Calculated properties

Crystal & System & Method & Remark & Result \\
\hline
clean monoclinic HfO$_{2}$(001) surface & N atom (in C3H10NSi; bonded to H and Si, and to 2 Hf of the surface) of reacted SiMe3(NHSiMe3) (split into C3H10NSi (on Hf) and C3H9Si (on O)), adsorbed at a surface density of 0.95 × 10¹⁴ per cm² & r²SCAN on r²SCAN+rVV10 geometries & the surface is metastable, as it has a lower form; other products may be lower & Bader charge of N (ground state) -1.79 e; Bader charge of N (with the core hole, counting its charge) -1.46 e; adsorbate's gain of Bader electrons with the core hole (which overstates the charge transfer) 0.27 \\
interstitial O near the a-ZrO$_{2}$/a-SiO$_{2}$ interface & 0.6 Å inside a-ZrO$_{2}$ from interface 1, coordinated by 2 O (q = +2) or by 2 Si and 1 Zr (q = -2) & hybrid DFT (HSE06) & one site in one model; includes a wider rearrangement of the stack; the defect moves or rebonds away from this site; not converged with the cell's size; an unsure charge correction; its depth differs with its charge; this method missed its lab check; includes rebonding & mass-weighted displacement ΔQ between the charge states (+1/-2) 31.5 amu^½ Å \\
dicobalt hexacarbonyl tert-butylacetylene adsorbed on bare Si0.5Ge0.5(100), with buckled dimers (p(2×2)) & not dissociated, surface concentration 0.41E14 cm-2 & ωB97M-V//r²SCAN+rVV10 & the same calculation in r2SCAN+rVV10 missed its lab check; partly dissociated, with a bond stretched by over 18%; one random arrangement of the alloy & adsorption energy (negative if bound) -2.88 eV \\
interstitial H near the interface of HfO2 on GaN(0001) & 1.0 Å into the amorphous HfO2 from interface 1, the Ga face, (0001), of GaN against HfO2, bonded to 1 O at charge +1, bonded to 2 Hf at charge -1, Fermi level at the VBM of GaN, against H2 molecules & hybrid DFT (HSE06) & one site in one model; not checked against measurements & formation energy (charge +1) -2.27 eV \\
amorphous indium gallium zinc oxide with an atomic ratio of In:Ga:Zn = 2:1:2 & O atom (bonded to 3 In and 1 Zn; 3.98 Å from the defect) at interstitial H (charge -1; as a hydroxyl; nearest metals Zn at 2.6 Å, In at 2.6 Å, In at 2.9 Å, In at 2.9 Å and In at 3.0 Å) & LAK on r²SCAN geometries & such values missed their lab check; a learned potential made the glass; it may ionize in a larger cell; metals trap two of the electrons, and in HSE06 such forms are almost never as stable as charge +1 & quadrupole coupling C_Q of ¹⁷O 3.25 MHz \\
Ru(10$\bar{1}$0) slab, initially bare, with H surface coverage of 6.5 atoms per square nanometre & reaction 1/2 H2(g) → H(surface), in-plane supercell area: 0.92 nm2 & r²SCAN+rVV10 & this method missed its lab check; its electronic state is in doubt; r2SCAN+rVV10's magnetism here may be an artefact & mean reaction energy (from zero up to this coverage) -0.65 eV; mean reaction energy (from 4.4 per nm² up to this coverage) -0.66 eV \\
the reaction Si3H8* → SiH3SiH2SiH2* + H* on Co/Si-terminated CoSi(100) precovered with 0.6 iPr-dad per nm² & 1.56 nm² cell, iPr-dad: 1,4-diisopropyl-1,4-diazabutadiene & rev-vdW-DF2 & - & Si-H distance in the transition state (breaking bond) 2.65 Å; magnitude of the transition state's imaginary frequency (rigid slab) 354 cm-1; net Bader charge on the adsorbate in the transition state -0.13 e; zero-point correction to the forward barrier -0.08 eV \\
substitutional Be on the Mo site in amorphous MoN & avg. over sites & DFT (r2SCAN) & not checked against measurements; a learned potential made the glass; other atoms move most in some hops; sites were chosen for an easy hop of the host's atom & barrier to hop into a neighbouring Mo vacancy 0.72 eV \\